Simulation summary

r2SCAN+D3(BJ)-ATM predicts that a neutral P antisite on the Ga site (P_Ga) (site 1 of 2) in InGa6P7 (space group R3) (28-atom host supercell, chemical potentials taken from the elemental phases) has a defect formation enthalpy ΔH_f of 3.15 eV. DFT-HSE06 predicts that a neutral Al vacancy defect (Vac_Al) (next to 6 Al, 4 Ir and 4 Pt) in Ir2PtNiAl4 (space group P4mm) (32-atom host supercell, chemical potentials taken from the elemental phases) (remark: doubtful: it includes the strain energy of another functional's geometry) has a defect formation enthalpy ΔH_f of 2.27 eV. DFT-HSE06 gives a neutral P vacancy in UNi2P2 (space group I4/mmm) (25-atom cell, from the pure elements) (remark: doubtful: it includes the strain energy of another functional's geometry) a defect formation enthalpy ΔH_f of 2.28 eV. DFT-PBEsol gives a neutral F vacancy defect (Vac_F) in MoZnInF6 (space group P312) (27-atom host supercell, chemical potentials taken from the elemental phases) a defect formation enthalpy ΔH_f of 5.04 eV. DFT-PBEsol predicts that a neutral Al vacancy (site 1 of 2) in InAl3Sb4 (space group I-42m) (32-atom cell, from the pure elements) has a defect formation enthalpy ΔH_f of 2.38 eV. DFT-r2SCAN gives a neutral Pt antisite on the La site (Pt_La) in LaPtInGa2 (space group P4/nmm) (30-atom host supercell, chemical potentials taken from the elemental phases) a defect formation enthalpy ΔH_f of 4.08 eV. PET-OMat-S (machine-learned potential) gives neutral interstitial Mg (Mg_i) in MgCu2SiS2Se2 (space group C2) (32-atom host supercell, chemical potentials taken from the elemental phases) a defect formation enthalpy ΔH_f of 1.04 eV. DFT-r2SCAN predicts that a neutral Pt vacancy defect (Vac_Pt) (next to 3 Ag and 9 Pt) in Pt3Ag (space group P-6m2) (36-atom supercell, Pt-rich conditions) (remark: doubtful) has a defect formation enthalpy ΔH_f of 1.36 eV. DFT (LDA) gives a neutral Ca vacancy defect (Vac_Ca) in Ca3Mg4 (space group P6_3/m) (28-atom supercell, Mg-rich conditions) (remark: doubtful: it includes the strain energy of another functional's geometry) a defect formation enthalpy ΔH_f of 0.92 eV. WC predicts that a neutral Sn vacancy defect (Vac_Sn) in La10Sn3Sb3 (space group P-62m) (32-atom host supercell, chemical potentials taken from the elemental phases) (remark: doubtful: it includes the strain energy of another functional's geometry) has a defect formation enthalpy ΔH_f of 3.33 eV. DFT-r2SCAN gives the neutral C interstitial (C_i) in TiCoAl4 (space group Amm2) (36-atom host supercell, chemical potentials taken from the elemental phases) a defect formation enthalpy ΔH_f of 1.14 eV. r2SCAN+rVV10+SOC gives the neutral F interstitial (F_i) in ordered PbSe0.5Te0.5 (space group Pmmn) (32-atom host supercell, chemical potentials taken from the elemental phases) (remark: doubtful: it includes the strain energy of another functional's geometry) a defect formation enthalpy ΔH_f of -2.34 eV. DFT-r2SCAN gives a neutral As vacancy (site 3 of 5) in In3Al3As5Sb (space group P3m1) (36-atom cell, from the pure elements) a defect formation enthalpy ΔH_f of 3.04 eV. vdW-DF-cx gives a neutral O interstitial in ScRuGa5 (space group P4/mmm) (28-atom cell, from the pure elements) (remark: doubtful: it includes the strain energy of another functional's geometry) a defect formation enthalpy ΔH_f of -2.48 eV. DFT-r2SCAN gives a neutral B vacancy defect (Vac_B) in Li2BF5 (space group I4_1/amd) (32-atom host supercell, chemical potentials taken from the elemental phases) (remark: doubtful: the cell, or its vacuum, may be too small for this result) a defect formation enthalpy ΔH_f of 14.74 eV. DFT-r2SCAN gives a neutral H interstitial in Ba2IrCuO6 (space group I4/m) (30-atom cell, from the pure elements) (remark: not the ground state) a defect formation enthalpy ΔH_f of -0.87 eV. PET-OMat-S (machine-learned potential) predicts that a neutral Mg antisite on the Rh site (Mg_Rh) in MgRhCo2C (space group P4/mmm) (30-atom host supercell, chemical potentials taken from the elemental phases) has a defect formation enthalpy ΔH_f of 0.84 eV. DFT (LDA) predicts that neutral interstitial Sb (Sb_i) in Zr5Sb3 (space group P6_3/mcm) (48-atom supercell, Sb-rich conditions) (remark: doubtful: it includes the strain energy of another functional's geometry) has a defect formation enthalpy ΔH_f of -2.40 eV. DFT (LDA) predicts that a neutral Cd vacancy (next to 4 Se) in Cd2HgSeTe2 (space group P3m1) (36-atom cell, from the pure elements) (remark: doubtful: it includes the strain energy of another functional's geometry) has a defect formation enthalpy ΔH_f of 3.24 eV. r2SCAN+D4 gives a neutral Ag vacancy defect (Vac_Ag) (site 2 of 4) in Ag9In2Bi (space group P4/mmm) (24-atom host supercell, chemical potentials taken from the elemental phases) a defect formation enthalpy ΔH_f of 0.71 eV. AM05 predicts that the neutral Li interstitial (Li_i) in BiCrF6 (space group R-3) (32-atom host supercell, chemical potentials taken from the elemental phases) (remark: doubtful: it includes the strain energy of another functional's geometry) has a defect formation enthalpy ΔH_f of -1.47 eV. DFT-PBEsol gives the neutral H interstitial (H_i) in SrGa6 (space group P4/mmm) (28-atom supercell, Sr-rich conditions) a defect formation enthalpy ΔH_f of 1.30 eV. DFT-r2SCAN gives a neutral Cd vacancy defect (Vac_Cd) (site 1 of 4) in ordered Cd0.8Zn0.2Te (space group Cm) (30-atom host supercell, chemical potentials taken from the elemental phases) (remark: doubtful) a defect formation enthalpy ΔH_f of 2.83 eV. MACE-MPA-0 (machine-learned potential) gives a neutral In antisite on the Al site (In_Al) (site 1 of 2) in ordered In0.5Al0.5Sb (space group R3m) (32-atom host supercell, chemical potentials taken from the elemental phases) a defect formation enthalpy ΔH_f of 0.05 eV.